Calculations on the (010) surface of Ca₂Ir₂InSn₃ (Cm) (10.8 Å film) with LDA yield a density of states N(E) averaged over approximately E_F ± 0.2 eV of 0.592 states/eV per atom.